DFT results

Q: What does HSE06 give for F at the O position next to Ga at the Al position (F_O–Ga_Al) in alpha-Al₂O₃ (R3̄c, No. 167) (energetically preferred configuration in each charge state) (remark: its two charges lie on unlike sites or axes; not checked against measurements)?
A: The trap level Et − Ev (+1/-1) is 6.58 eV, the pressure coefficient of ε(+1/-1) − EV is 31 meV/GPa and the pressure derivative of the (+1/-1) level depth below the conduction-band minimum is 20 meV/GPa.

Q: What does ωB97X-D3(BJ) give for the gas-phase complex formed between Ga(C₂H₅)₃ and CH₃C(O)OH before protolysis releases C₂H₆ and leaves Ga(CH₃C(O)O)(C₂H₅)₂ (spin multiplicity 1)?
A: The d(H–C) for the bond formed by the reaction is 2.04 angstrom and the H-C Mayer bond order (bond formed by the reaction) is 0.08.